{"compound": "Ti₃Mo₂Ni", "space_group": "P4/mmm, no. 123", "method": "SevenNet-0 (machine-learned potential)", "isotropic shear modulus μ (Hill approximation) [GPa]": 20.21, "Hill-averaged Young's modulus [GPa]": 58.43, "elastic constant C11 [GPa]": 238.2, "elastic constant C12 [GPa]": 159.0, "elastic constant C13 [GPa]": 151.8, "elastic constant C33 [GPa]": 215.3}
{"compound": "K₂AgAuS₂", "space_group": "Amm2, no. 38", "method": "MACE-MPA-0 (machine-learned potential)", "remark": "doubtful: the result may have an error that comes from the set-up or the analysis", "isotropic shear modulus μ (Hill approximation) [GPa]": 14.95, "Hill-averaged Young's modulus [GPa]": 19.93}
{"compound": "PtCo3Si2", "space_group": "Pmc21", "method": "MACE-MPA-0 (machine-learned potential)", "isotropic shear modulus μ (Hill approximation) [GPa]": 79.19, "Hill-averaged Young's modulus [GPa]": 213.7, "highest zone-center phonon frequency of the computed cell [cm^-1]": 390.1, "VRH Poisson's ratio": 0.349, "polycrystalline longitudinal sound velocity [km/s]": 5.812, "aggregate shear-wave velocity VS [km/s]": 2.799}
{"compound": "Co4AlSi3Ge4", "space_group": "I-42m", "method": "PET-OMat-S (machine-learned potential)", "isotropic shear modulus μ (Hill approximation) [GPa]": 46.81, "Hill-averaged Young's modulus [GPa]": 125.4, "highest zone-center phonon frequency of the computed cell [cm^-1]": 330.1, "energy of mixing ΔE_mix (reference states: CoSiGe and CoAlGe, both in space group P4/nmm) [meV atom⁻¹]": -8.718, "VRH Poisson's ratio": 0.340, "polycrystalline longitudinal sound velocity [km/s]": 5.576}
{"compound": "Cr₂Rh₃Pt₄", "space_group": "C2/m, no. 12", "method": "SevenNet-0 (machine-learned potential)", "remark": "not the ground state", "isotropic shear modulus μ (Hill approximation) [GPa]": 53.38, "Hill-averaged Young's modulus [GPa]": 148.3, "VRH Poisson's ratio": 0.389, "polycrystalline longitudinal sound velocity [km/s]": 4.409, "aggregate shear-wave velocity VS [km/s]": 1.878, "Debye temperature ΘD from the average sound velocity [K]": 258.9}
{"compound": "Ba₄SbBr₅", "space_group": "C2/m, no. 12", "method": "GGA-PBEsol", "isotropic shear modulus μ (Hill approximation) [GPa]": 7.87, "Hill-averaged Young's modulus [GPa]": 21.10, "VRH Poisson's ratio": 0.341, "polycrystalline longitudinal sound velocity [km/s]": 2.669, "aggregate shear-wave velocity VS [km/s]": 1.312}
{"compound": "Cd4ZnS5", "space_group": "I-4", "method": "SevenNet-0 (machine-learned potential)", "isotropic shear modulus μ (Hill approximation) [GPa]": 17.13, "Hill-averaged Young's modulus [GPa]": 46.65, "elastic constant C11 [GPa]": 74.32, "elastic constant C12 [GPa]": 43.83, "elastic constant C13 [GPa]": 49.58, "elastic constant C33 [GPa]": 69.26}
{"compound": "Ta₂Co₅NiAl₄", "space_group": "I4/mmm, no. 139", "method": "MACE-MPA-0 (machine-learned potential)", "isotropic shear modulus μ (Hill approximation) [GPa]": 81.03, "Hill-averaged Young's modulus [GPa]": 212.9, "highest zone-center phonon frequency of the computed cell [cm^-1]": 347.7, "energy of mixing ΔE_mix (reference states: TaCo₃Al₂ and TaNi₃Al₂, both in space group P4/mmm) [meV atom⁻¹]": 0.464, "VRH Poisson's ratio": 0.314, "polycrystalline longitudinal sound velocity [km/s]": 5.743}
{"compound": "Mg₆Si₂SO", "space_group": "C2/m, no. 12", "method": "MACE-MPA-0 (machine-learned potential)", "isotropic shear modulus μ (Hill approximation) [GPa]": 11.97, "Hill-averaged Young's modulus [GPa]": 33.70, "highest zone-center phonon frequency of the computed cell [cm^-1]": 356.9, "VRH Poisson's ratio": 0.408, "polycrystalline longitudinal sound velocity [km/s]": 5.895, "aggregate shear-wave velocity VS [km/s]": 2.323}
{"compound": "ordered AlP₀.₆Sb₀.₄", "space_group": "Imm2, no. 44", "method": "PET-OMat-S (machine-learned potential)", "isotropic shear modulus μ (Hill approximation) [GPa]": 37.82, "Hill-averaged Young's modulus [GPa]": 95.12, "highest zone-center phonon frequency of the computed cell [cm^-1]": 419.7, "VRH Poisson's ratio": 0.258, "Vickers hardness (empirical model) [GPa]": 5.711, "polycrystalline longitudinal sound velocity [km/s]": 5.978}
{"compound": "HfZr₅Fe₈In₂", "space_group": "C2/m, no. 12", "method": "PET-OMat-S (machine-learned potential)", "isotropic shear modulus μ (Hill approximation) [GPa]": 77.40, "Hill-averaged Young's modulus [GPa]": 197.2, "highest zone-center phonon frequency of the computed cell [cm^-1]": 239.8, "energy of mixing ΔE_mix (reference states: Hf₃Fe₄In and Zr₃Fe₄In, both in space group R3̄m) [meV atom⁻¹]": -4.449, "VRH Poisson's ratio": 0.274, "polycrystalline longitudinal sound velocity [km/s]": 5.322}
{"compound": "Zn4Si3GeAs8", "space_group": "C2", "method": "SevenNet-l3i5 (machine-learned potential)", "isotropic shear modulus μ (Hill approximation) [GPa]": 20.78, "Hill-averaged Young's modulus [GPa]": 55.78, "highest zone-center phonon frequency of the computed cell [cm^-1]": 368.7, "energy of mixing ΔE_mix (reference states: ZnGeAs₂ and ZnSiAs₂, both in space group Ama2) [meV atom⁻¹]": -7.477, "VRH Poisson's ratio": 0.342, "polycrystalline longitudinal sound velocity [km/s]": 4.324}
{"compound": "LaCo2Ga5", "space_group": "Immm", "method": "PET-OMat-S (machine-learned potential)", "isotropic shear modulus μ (Hill approximation) [GPa]": 39.37, "Hill-averaged Young's modulus [GPa]": 102.3, "VRH Poisson's ratio": 0.299, "polycrystalline longitudinal sound velocity [km/s]": 4.344, "aggregate shear-wave velocity VS [km/s]": 2.327, "Debye temperature ΘD from the average sound velocity [K]": 299.3}
{"compound": "NaBaHgBi", "space_group": "F4̄3m, no. 216", "method": "PET-MAD-S 1.6+D3(BJ) (machine-learned potential)", "isotropic shear modulus μ (Hill approximation) [GPa]": 7.44, "Hill-averaged Young's modulus [GPa]": 20.32, "elastic constant C11 [GPa]": 48.55, "elastic constant C12 [GPa]": 13.24, "elastic constant C44 [GPa]": 3.80, "VRH Poisson's ratio": 0.365}
{"compound": "Ti₆RuFe", "space_group": "I4/mmm, no. 139", "method": "PET-OMat-S (machine-learned potential)", "isotropic shear modulus μ (Hill approximation) [GPa]": 58.72, "Hill-averaged Young's modulus [GPa]": 153.6, "elastic constant C11 [GPa]": 196.2, "elastic constant C12 [GPa]": 123.5, "elastic constant C13 [GPa]": 88.52, "elastic constant C33 [GPa]": 207.5}
{"compound": "Nb3Ni2", "space_group": "I4/mmm", "method": "MACE-MPA-0 (machine-learned potential)", "isotropic shear modulus μ (Hill approximation) [GPa]": 65.87, "Hill-averaged Young's modulus [GPa]": 175.4, "elastic constant C11 [GPa]": 235.8, "elastic constant C12 [GPa]": 160.6, "elastic constant C13 [GPa]": 119.0, "elastic constant C33 [GPa]": 289.2}
{"compound": "La3PdPt3Ga4", "space_group": "Imm2", "method": "PET-MAD-S 1.6 (machine-learned potential)", "isotropic shear modulus μ (Hill approximation) [GPa]": 16.41, "Hill-averaged Young's modulus [GPa]": 46.26, "highest zone-center phonon frequency of the computed cell [cm^-1]": 204.1, "energy of mixing ΔE_mix (reference states: La₃Pd₄Ga₄ and La₃Pt₄Ga₄, both in space group Immm) [meV atom⁻¹]": -19.00, "VRH Poisson's ratio": 0.410, "polycrystalline longitudinal sound velocity [km/s]": 3.315}
{"compound": "BaRh₂In", "space_group": "R3̄m, no. 166", "method": "PET-OMat-S (machine-learned potential)", "isotropic shear modulus μ (Hill approximation) [GPa]": 22.31, "Hill-averaged Young's modulus [GPa]": 59.44, "elastic constant C11 [GPa]": 145.1, "elastic constant C12 [GPa]": 75.79, "elastic constant C13 [GPa]": 18.17, "elastic constant C33 [GPa]": 73.65}
{"compound": "ScTaO4", "space_group": "P2/m", "method": "MACE-MPA-0+D3(BJ) (machine-learned potential)", "isotropic shear modulus μ (Hill approximation) [GPa]": 52.43, "Hill-averaged Young's modulus [GPa]": 130.2, "VRH Poisson's ratio": 0.242}
{"compound": "TaV₅C₆", "space_group": "C2/m, no. 12", "method": "PET-OMAD-S (machine-learned potential)", "isotropic shear modulus μ (Hill approximation) [GPa]": 167.3, "Hill-averaged Young's modulus [GPa]": 420.6, "VRH Poisson's ratio": 0.257, "polycrystalline longitudinal sound velocity [km/s]": 8.160, "aggregate shear-wave velocity VS [km/s]": 4.666, "Debye temperature ΘD from the average sound velocity [K]": 738.2}
{"compound": "Ni₈Cu₃", "space_group": "C2/m, no. 12", "method": "PET-OMat-S (machine-learned potential)", "isotropic shear modulus μ (Hill approximation) [GPa]": 79.55, "Hill-averaged Young's modulus [GPa]": 209.4, "VRH Poisson's ratio": 0.316, "polycrystalline longitudinal sound velocity [km/s]": 5.714, "aggregate shear-wave velocity VS [km/s]": 2.962, "Debye temperature ΘD from the average sound velocity [K]": 444.0}
{"compound": "Ta2V3Mo", "space_group": "R-3m", "method": "PET-OMAD-S (machine-learned potential)", "isotropic shear modulus μ (Hill approximation) [GPa]": 58.62, "Hill-averaged Young's modulus [GPa]": 159.8, "highest zone-center phonon frequency of the computed cell [cm^-1]": 397.7, "energy of mixing ΔE_mix (reference states: TaV₂ and TaMo₂, both in space group Fd3̄m) [meV atom⁻¹]": -47.91, "VRH Poisson's ratio": 0.363, "polycrystalline longitudinal sound velocity [km/s]": 4.932}
{"compound": "Hg2Zn2STe3", "space_group": "Cm", "method": "SevenNet-l3i5 (machine-learned potential)", "isotropic shear modulus μ (Hill approximation) [GPa]": 13.36, "Hill-averaged Young's modulus [GPa]": 35.92, "VRH Poisson's ratio": 0.345, "polycrystalline longitudinal sound velocity [km/s]": 2.962, "aggregate shear-wave velocity VS [km/s]": 1.442, "Debye temperature ΘD from the average sound velocity [K]": 154.2}
{"compound": "K2YO6I", "space_group": "Fm-3m", "method": "GGA-PBEsol", "isotropic shear modulus μ (Hill approximation) [GPa]": 77.74, "Hill-averaged Young's modulus [GPa]": 193.0, "elastic constant C11 [GPa]": 272.7, "elastic constant C12 [GPa]": 50.23, "elastic constant C44 [GPa]": 60.96}